At the r2SCAN meta-GGA level, CaNiAl3 [I4mm] shows a CIELAB lightness of 78, a CIELAB a* (+ red, − green) of 9, a b* (CIELAB color) of 0.00 and a metric chroma C*ab of 9.
According to r2SCAN meta-GGA, Ga6Ge5 [R-3c] has a CIELAB lightness of 84, a CIELAB a* (+ red, − green) of 2, a b* (CIELAB color) of -1 and a metric chroma C*ab of 2.
At the r2SCAN meta-GGA level, Zr2In5 [P4/mbm] shows a CIELAB lightness of 78, a CIELAB a* (+ red, − green) of 0.00, a b* (CIELAB color) of 2 and a metric chroma C*ab of 2.
At the r2SCAN meta-GGA level, Pd2Pt3Cu4 [C2/m] shows a CIELAB lightness of 85, a CIELAB a* (+ red, − green) of 1, a b* (CIELAB color) of 4 and a metric chroma C*ab of 4.
According to r2SCAN meta-GGA, LiLaSn2 [Cmcm] has a CIELAB lightness of 75, a CIELAB a* (+ red, − green) of 2, a b* (CIELAB color) of -2 and a metric chroma C*ab of 3.
At the r2SCAN meta-GGA level, YNi3ZnB [P6/mmm] shows a CIELAB lightness of 78, a CIELAB a* (+ red, − green) of 4, a b* (CIELAB color) of 13 and a metric chroma C*ab of 14.
According to r2SCAN meta-GGA, SrNiPdAs2 [I4/mmm] has a CIELAB lightness of 74, a CIELAB a* (+ red, − green) of 5, a b* (CIELAB color) of 4 and a metric chroma C*ab of 6.
According to r2SCAN meta-GGA, NbCoNi4 [F-43m] has a CIELAB lightness of 82, a CIELAB a* (+ red, − green) of 2, a b* (CIELAB color) of 3 and a metric chroma C*ab of 4.
At the r2SCAN meta-GGA level, CaGa2Al2 [P4/nmm] shows a CIELAB lightness of 81, a CIELAB a* (+ red, − green) of 2, a b* (CIELAB color) of -5 and a metric chroma C*ab of 5.
At the r²SCAN+rVV10 level, SnSe3 [P2_1/m] shows a CIELAB lightness of 75, a CIELAB a* (+ red, − green) of -2, a b* (CIELAB color) of -1 and a metric chroma C*ab of 2.
At the r2SCAN meta-GGA level, Sr2Rh3PdSb4 [P-4m2] shows a CIELAB lightness of 73, a CIELAB a* (+ red, − green) of 0.00, a b* (CIELAB color) of 14 and a metric chroma C*ab of 15.
At the r2SCAN meta-GGA level, TmPd2Si [Pnma] shows a CIELAB lightness of 77, a CIELAB a* (+ red, − green) of 0.00, a b* (CIELAB color) of 5 and a metric chroma C*ab of 5.